scalar-relativistic r²SCAN predicts that a free pair of neutral iron and strontium atoms (lowest electronic state found, classical scattering by the repulsive part of the potential, Sr striking Fe at rest, by laboratory energy) (remark: not checked against measurements) has a Sn(E = 257 eV) of 447 eV Å², a Sn(E = 771 eV) of 861 eV Å², a Sn(E = 2569 eV) of 1620 eV Å² and a Sn(E = 7707 eV) of 2480 eV Å².
scalar-relativistic r²SCAN gives an isolated pair of neutral B and Al atoms (lowest electronic state found, classical scattering by the repulsive part of the potential, B striking Al at rest, by laboratory energy) (remark: not checked against measurements) a Sn(E = 140 eV) of 96.4 eV Å², a Sn(E = 420 eV) of 139 eV Å², a Sn(E = 1401 eV) of 182 eV Å² and a Sn(E = 4202 eV) of 180 eV Å².
scalar-relativistic r²SCAN predicts that a free pair of neutral chromium and indium atoms (lowest electronic state found, classical scattering by the repulsive part of the potential, In striking Cr at rest, by laboratory energy) (remark: not checked against measurements) has a Sn(E = 321 eV) of 617 eV Å², a Sn(E = 962 eV) of 1110 eV Å², a Sn(E = 3208 eV) of 1960 eV Å² and a Sn(E = 9625 eV) of 3100 eV Å².
scalar-relativistic r²SCAN gives an isolated pair of neutral Sb and W atoms (lowest electronic state found, classical scattering by the repulsive part of the potential, Sb striking W at rest, by laboratory energy) (remark: not checked against measurements) a Sn(E = 166 eV) of 453 eV Å², a Sn(E = 499 eV) of 874 eV Å², a Sn(E = 1662 eV) of 1660 eV Å² and a Sn(E = 4987 eV) of 2820 eV Å².
scalar-relativistic r²SCAN gives a free pair of neutral beryllium and iodine atoms (lowest electronic state found, classical scattering by the repulsive part of the potential, Be striking I at rest, by laboratory energy) (remark: not checked against measurements; the basis may hold a barely bound electron too tightly) a Sn(E = 3213 eV) of 102 eV Å².
scalar-relativistic r²SCAN predicts that a free pair of neutral calcium and iron atoms (lowest electronic state found, classical scattering by the repulsive part of the potential, Fe striking Ca at rest, by laboratory energy) (remark: not checked against measurements) has a Sn(E = 239 eV) of 341 eV Å², a Sn(E = 718 eV) of 626 eV Å², a Sn(E = 2393 eV) of 1140 eV Å² and a Sn(E = 7180 eV) of 1650 eV Å².
scalar-relativistic r²SCAN predicts that a free pair of neutral calcium and tungsten atoms (lowest electronic state found, classical scattering by the repulsive part of the potential, Ca striking W at rest, by laboratory energy) (remark: not checked against measurements) has a Sn(E = 122 eV) of 150 eV Å², a Sn(E = 365 eV) of 283 eV Å², a Sn(E = 1218 eV) of 520 eV Å² and a Sn(E = 3654 eV) of 818 eV Å².
scalar-relativistic r²SCAN predicts that a free pair of neutral vanadium and strontium atoms (lowest electronic state found, classical scattering by the repulsive part of the potential, Sr striking V at rest, by laboratory energy) (remark: not checked against measurements) has a Sn(E = 272 eV) of 508 eV Å², a Sn(E = 816 eV) of 935 eV Å², a Sn(E = 2720 eV) of 1650 eV Å² and a Sn(E = 8160 eV) of 2420 eV Å².
scalar-relativistic r²SCAN gives a free pair of neutral copper and palladium atoms (lowest electronic state found, classical scattering by the repulsive part of the potential, Pd striking Cu at rest, by laboratory energy) (remark: not checked against measurements) a Sn(E = 267 eV) of 510 eV Å², a Sn(E = 802 eV) of 970 eV Å², a Sn(E = 2675 eV) of 1780 eV Å² and a Sn(E = 8024 eV) of 2930 eV Å².
scalar-relativistic r²SCAN predicts that a free pair of neutral oxygen and technetium atoms (lowest electronic state found, classical scattering by the repulsive part of the potential, O striking Tc at rest, by laboratory energy) (remark: not checked against measurements) has a Sn(E = 116 eV) of 68.7 eV Å², a Sn(E = 349 eV) of 131 eV Å², a Sn(E = 1163 eV) of 225 eV Å² and a Sn(E = 3490 eV) of 306 eV Å².
scalar-relativistic r²SCAN predicts that an isolated pair of neutral P and Mn atoms (lowest electronic state found, classical scattering by the repulsive part of the potential, Mn striking P at rest, by laboratory energy) (remark: not checked against measurements) has a Sn(E = 277 eV) of 381 eV Å², a Sn(E = 832 eV) of 689 eV Å², a Sn(E = 2774 eV) of 1110 eV Å² and a Sn(E = 8321 eV) of 1520 eV Å².
scalar-relativistic r²SCAN gives a free pair of neutral copper and barium atoms (lowest electronic state found, classical scattering by the repulsive part of the potential, Ba striking Cu at rest, by laboratory energy) (remark: not checked against measurements) a Sn(E = 316 eV) of 595 eV Å², a Sn(E = 948 eV) of 1150 eV Å², a Sn(E = 3161 eV) of 2180 eV Å² and a Sn(E = 9483 eV) of 3470 eV Å².
scalar-relativistic r²SCAN gives a free pair of neutral magnesium and hafnium atoms (lowest electronic state found, classical scattering by the repulsive part of the potential, Mg striking Hf at rest, by laboratory energy) (remark: not checked against measurements) a Sn(E = 114 eV) of 91.4 eV Å², a Sn(E = 341 eV) of 159 eV Å², a Sn(E = 1136 eV) of 270 eV Å² and a Sn(E = 3409 eV) of 407 eV Å².
scalar-relativistic r²SCAN predicts that an isolated pair of neutral Ca and Ti atoms (lowest electronic state found, classical scattering by the repulsive part of the potential, Ca striking Ti at rest, by laboratory energy) (remark: not checked against measurements) has a Sn(E = 184 eV) of 305 eV Å², a Sn(E = 551 eV) of 526 eV Å², a Sn(E = 1837 eV) of 877 eV Å² and a Sn(E = 5512 eV) of 1210 eV Å².
scalar-relativistic r²SCAN gives a free pair of neutral sodium and nickel atoms (lowest electronic state found, classical scattering by the repulsive part of the potential, Ni striking Na at rest, by laboratory energy) (remark: not checked against measurements) a Sn(E = 355 eV) of 383 eV Å², a Sn(E = 1066 eV) of 666 eV Å², a Sn(E = 3553 eV) of 1050 eV Å² and a Sn(E = 10659 eV) of 1450 eV Å².
scalar-relativistic r²SCAN gives a free pair of neutral arsenic and bromine atoms (lowest electronic state found, classical scattering by the repulsive part of the potential, As striking Br at rest, by laboratory energy) (remark: not checked against measurements) a Sn(E = 194 eV) of 409 eV Å², a Sn(E = 581 eV) of 747 eV Å², a Sn(E = 1938 eV) of 1370 eV Å² and a Sn(E = 5813 eV) of 2140 eV Å².
scalar-relativistic r²SCAN gives a free pair of neutral phosphorus and thallium atoms (lowest electronic state found, classical scattering by the repulsive part of the potential, Tl striking P at rest, by laboratory energy) (remark: not checked against measurements) a Sn(E = 760 eV) of 732 eV Å², a Sn(E = 2280 eV) of 1370 eV Å², a Sn(E = 7598 eV) of 2470 eV Å² and a Sn(E = 22795 eV) of 3730 eV Å².
scalar-relativistic r²SCAN predicts that an isolated pair of neutral K and Ir atoms (lowest electronic state found, classical scattering by the repulsive part of the potential, K striking Ir at rest, by laboratory energy) (remark: not checked against measurements) has a Sn(E = 120 eV) of 140 eV Å², a Sn(E = 361 eV) of 268 eV Å², a Sn(E = 1203 eV) of 500 eV Å² and a Sn(E = 3610 eV) of 783 eV Å².
scalar-relativistic r²SCAN predicts that an isolated pair of neutral W and Re atoms (lowest electronic state found, classical scattering by the repulsive part of the potential, W striking Re at rest, by laboratory energy) (remark: not checked against measurements) has a Sn(E = 199 eV) of 493 eV Å², a Sn(E = 596 eV) of 1030 eV Å², a Sn(E = 1987 eV) of 2120 eV Å² and a Sn(E = 5962 eV) of 3780 eV Å².
scalar-relativistic r²SCAN predicts that an isolated pair of neutral Fe and Cd atoms (lowest electronic state found, classical scattering by the repulsive part of the potential, Fe striking Cd at rest, by laboratory energy) (remark: not checked against measurements) has a Sn(E = 150 eV) of 286 eV Å², a Sn(E = 449 eV) of 522 eV Å², a Sn(E = 1497 eV) of 939 eV Å² and a Sn(E = 4490 eV) of 1520 eV Å².
scalar-relativistic r²SCAN predicts that a free pair of neutral sulfur and silver atoms (lowest electronic state found, classical scattering by the repulsive part of the potential, Ag striking S at rest, by laboratory energy) (remark: not checked against measurements) has a Sn(E = 436 eV) of 577 eV Å², a Sn(E = 1309 eV) of 1090 eV Å², a Sn(E = 4365 eV) of 1930 eV Å² and a Sn(E = 13094 eV) of 2800 eV Å².
scalar-relativistic r²SCAN gives an isolated pair of neutral K and Mo atoms (lowest electronic state found, classical scattering by the repulsive part of the potential, K striking Mo at rest, by laboratory energy) (remark: not checked against measurements) a Sn(E = 141 eV) of 236 eV Å², a Sn(E = 422 eV) of 427 eV Å², a Sn(E = 1407 eV) of 743 eV Å² and a Sn(E = 4222 eV) of 1080 eV Å².
scalar-relativistic r²SCAN predicts that a free pair of neutral silicon and silver atoms (lowest electronic state found, classical scattering by the repulsive part of the potential, Si striking Ag at rest, by laboratory energy) (remark: not checked against measurements) has a Sn(E = 126 eV) of 151 eV Å², a Sn(E = 378 eV) of 284 eV Å², a Sn(E = 1260 eV) of 481 eV Å² and a Sn(E = 3781 eV) of 694 eV Å².
scalar-relativistic r²SCAN predicts that a free pair of neutral silicon and rhenium atoms (lowest electronic state found, classical scattering by the repulsive part of the potential, Re striking Si at rest, by laboratory energy) (remark: not checked against measurements) has a Sn(E = 763 eV) of 681 eV Å², a Sn(E = 2289 eV) of 1260 eV Å², a Sn(E = 7630 eV) of 2190 eV Å² and a Sn(E = 22890 eV) of 3350 eV Å².
scalar-relativistic r²SCAN gives an isolated pair of neutral Mn and Xe atoms (lowest electronic state found, classical scattering by the repulsive part of the potential, Xe striking Mn at rest, by laboratory energy) (remark: not checked against measurements) a Sn(E = 339 eV) of 655 eV Å², a Sn(E = 1017 eV) of 1210 eV Å², a Sn(E = 3390 eV) of 2120 eV Å² and a Sn(E = 10170 eV) of 3340 eV Å².
scalar-relativistic r²SCAN predicts that a free pair of neutral silver and indium atoms (lowest electronic state found, classical scattering by the repulsive part of the potential, Ag striking In at rest, by laboratory energy) (remark: not checked against measurements) has a Sn(E = 194 eV) of 522 eV Å², a Sn(E = 582 eV) of 1010 eV Å², a Sn(E = 1939 eV) of 1880 eV Å² and a Sn(E = 5818 eV) of 3090 eV Å².
scalar-relativistic r²SCAN predicts that a free pair of neutral chromium and niobium atoms (lowest electronic state found, classical scattering by the repulsive part of the potential, Nb striking Cr at rest, by laboratory energy) (remark: not checked against measurements) has a Sn(E = 279 eV) of 452 eV Å², a Sn(E = 836 eV) of 895 eV Å², a Sn(E = 2787 eV) of 1710 eV Å² and a Sn(E = 8360 eV) of 2630 eV Å².